DFT results

r²SCAN gives Y6Pd2Zn [#71] a mean Bader charge (Y) of 1.11 e, a mean Bader charge (Pd) of -2.20 e and a mean Bader charge (Zn) of -2.24 e.
r²SCAN predicts that Li2ScNpO6 [#146] has a mean Bader charge (Li) of 0.91 e, a mean Bader charge (Sc) of 2.14 e, a mean Bader charge (Np) of 2.95 e and a mean Bader charge (O) of -1.15 e.
r2SCAN+rVV10 gives Bi3Se4 [#65] a mean Bader charge (Bi) of 1.00 e and a mean Bader charge (Se) of -0.75 e.
r²SCAN predicts that LiEuO2 [Pnma] has a mean Bader charge (Li) of 0.88 e, a mean Bader charge (Eu) of 2.02 e and a mean Bader charge (O) of -1.45 e.
r²SCAN predicts that Mg3Pd2Ga3 [Cmcm] has a mean Bader charge (Mg) of 1.57 e, a mean Bader charge (Pd) of -1.55 e and a mean Bader charge (Ga) of -0.54 e.
r²SCAN gives AgIn [#59] a mean Bader charge (Ag) of -0.20 e and a mean Bader charge (In) of 0.20 e.
r²SCAN gives LaY2Ge4 [#71] a mean Bader charge (La) of 1.40 e, a mean Bader charge (Y) of 1.56 e and a mean Bader charge (Ge) of -1.13 e.
r2SCAN+rVV10 predicts that vacancy-ordered double perovskite Rb2HfCl6 has a mean Bader charge (Rb) of 0.89 e, a mean Bader charge (Hf) of 2.49 e and a mean Bader charge (Cl) of -0.71 e.
r²SCAN gives SrRh3Al2 [#191] a mean Bader charge (Sr) of 1.38 e, a mean Bader charge (Rh) of -1.65 e and a mean Bader charge (Al) of 1.79 e.
r²SCAN gives Sc4RhAg [#216] a mean Bader charge (Sc) of 1.22 e, a mean Bader charge (Rh) of -2.76 e and a mean Bader charge (Ag) of -1.77 e.
r²SCAN gives Ag10Si3S11 [P-1] a mean Bader charge (Ag) of 0.43 e, a mean Bader charge (Si) of 2.66 e and a mean Bader charge (S) of -1.12 e.
r²SCAN predicts that NaCl3 [#62] has a mean Bader charge (Na) of 0.91 e and a mean Bader charge (Cl) of -0.30 e.